compound, symmetry, case, theory, remark, result, lab value
rhombohedral In6BSb7, "R3, #146", -, PBEsol, -, GH 22.66 GPa; Young's modulus E in the Hill approximation 58.56 GPa; elastic stiffness c11 80.79 GPa; elastic stiffness c12 31.72 GPa; elastic stiffness c13 27.70 GPa; elastic stiffness c33 86.99 GPa, -
orthorhombic NiAu5In2, "Pmm2, #25", -, PBEsol, -, density of states within about 0.2 eV of the Fermi energy 0.392 states/eV per atom, -
RbBrF2, R-3m, -, PBEsol, -, theoretical band gap 2.81 eV, -
trigonal Cu2Ag7, "P-31m, #162", -, HSE06, -, V/N 16.6 Å^3/atom, -
tetragonal ReNi4Pd2Zn, "P-4m2, #115", -, r2SCAN, -, density 11.71 g/cm3; ⟨dNN⟩ 2.564 angstrom; a 3.651 angstrom; unit-cell parameter c 7.438 angstrom; average distance from the Re site to its 12 nearest neighbors 2.582 angstrom, -
monoclinic Ir2Ni2Ge3Si, "Pm, #6", "under biaxial strain of +3% in the (010) plane, other dimensions fixed", LDA, -, density of states within about 0.2 eV of the Fermi energy 0.343 states/eV per atom; ΔE vs. the undeformed cell 32.71 meV atom⁻¹; average in-plane stress (σxx + σyy)/2 (tensile > 0) 11.39 GPa, -
orthorhombic ScMnCo, "Amm2, #38", -, PBE, -, ΔEf -0.25 eV atom⁻¹, -
orthorhombic Mg5Zn, "Amm2, #38", -, PBEsol, -, V/N 20.7 Å^3/atom, -
tetragonal U2PN2, "I4/mmm, #139", -, PBEsol, -, elastic stiffness c44 -14.86 GPa, -
orthorhombic LaZn2GaAl, "Imm2, #44", +0.5% (001) biaxial strain, r2SCAN, -, distance from Al to its farthest first-shell neighbor 2.610 angstrom; (001) out-of-plane strain -0.563 %, -
monoclinic MoPt2Se6, "C2/m, #12", -, PBEsol+SOC, -, magnetization M 0.20 μ_B/atom, -
monoclinic C6H4Br2O2S, "Pc, #7", -1% (001) biaxial strain, PET-MAD-S 1.6+D3(BJ) (machine-learned potential), -, V/N 13.5 Å^3/atom, -
trigonal Sr2MgTe3, "P-3m1, #164", -, HSE06, -, elastic stiffness c33 66.69 GPa; elastic stiffness c44 25.98 GPa; νH 0.272; longitudinal wave speed cL in a polycrystal 3.718 km/s; S-wave velocity of the polycrystalline material 2.080 km/s; Debye temperature ΘD from the average sound velocity 214.1 K, -
hexagonal Ti6Ge2Ta, "P-62m, #189", -, PBEsol, -, ΔEf -0.31 eV atom⁻¹, -
wurtzite-kesterite Ag2ZnSiS4, -, [001] axis strained uniaxially by +1%, HSE06, -, theoretical Eg (direct) 3.066 eV; harmonic average of the effective mass of holes over crystal directions 0.876 m_e; ΔE vs. the undeformed cell 0.325 meV atom⁻¹; uniaxial stress (tension positive) 0.557 GPa, unstrained Ag2ZnSiS4 (Pc): optical gap 3.28 eV
rhombohedral La2MnFeO6, "R-3, #148", -, r2SCAN, -, magnetization M 0.71 μ_B/atom, -
hexagonal AuPt2CoGe2, "P-6m2, #187", -, MACE-MPA-0 (machine-learned potential), -, V/N 15.2 Å^3/atom, -
L12 TiIr3, "Pm-3m, #221", external pressure of 6 GPa, HSE06, -, theoretical band gap 0.00 eV, -
C10H12N4O5Te, P1, -, LDA, doubtful, harmonic average of the effective mass of holes over crystal directions 3.781 m_e, -
Ta2Ti5, C2/m, -, SevenNet-0 (machine-learned potential), -, GH 9.44 GPa; Young's modulus E in the Hill approximation 27.64 GPa; νH 0.464; longitudinal wave speed cL in a polycrystal 4.121 km/s; S-wave velocity of the polycrystalline material 1.075 km/s; Debye temperature ΘD from the average sound velocity 140.8 K, -
hexagonal Pd2Ge, "P-62m, #189", with the lattice vectors of Ni2Ge, r2SCAN, -, ⟨dNN⟩ 2.382 angstrom; mean radius of the first coordination shell around the palladium site 2.601 angstrom, -
monoclinic Co2Pt3, "C2/m, #12", -, MS0, doubtful: it includes the strain energy of another functional's geometry, ΔEf -0.25 eV atom⁻¹, -
SrCa5Te6, C2/m, -, r2SCAN, -, harmonic average of the effective mass of holes over crystal directions 0.355 m_e, -
monoclinic CoPd3GeSi3, "Pm, #6", -, PBEsol, -, ΔEf -0.58 eV atom⁻¹, -
V2IrRh, Cmmm, +3.6% shear strain between [100] and [001], PET-MAD-S 1.6 (machine-learned potential), -, ΔE vs. the undeformed cell 4.703 meV atom⁻¹; shear stress 3.100 GPa, -
Zr5TaGe4, P4/m, -, r2SCAN, -, a 7.083 angstrom; unit-cell parameter c 3.773 angstrom; density 8.136 g/cm3; ⟨dNN⟩ 2.688 angstrom; minimum first-shell distance around Zr 2.739 angstrom; distance from Zr to its farthest first-shell neighbor 2.899 angstrom, -
monoclinic BaTiS4, "C2/c, #15", -, WC, doubtful, me* 2.54 m_e, -
Ag12Al5Zn, P-62m, -, GAM, -, density of states within about 0.4 eV of the Fermi energy 0.225 states/eV per atom, -
rhombohedral SrCaNI, "R-3m, #166", -, BEEF-vdW, -, lowest Γ-point phonon frequency excluding acoustic modes (imaginary reported as negative) 44.90 cm-1, -
V2Co4PtGeSi4, I4mm, -, PBEsol, "doubtful: the cells may be in different spin or electronic states, so their differences needn't come from the stated change", V/N 11.6 Å^3/atom, -
hexagonal CeFe2In3, "P6/mmm, #191", -, LDA, doubtful, density of states within about 0.4 eV of the Fermi energy 2.067 states/eV per atom; maximum site-projected spin moment 2.064 Bohr magnetons, -
tetragonal Pt2Ag, "I4/mmm, #139", -, PET-OMat-S (machine-learned potential), -, K0 176 GPa, -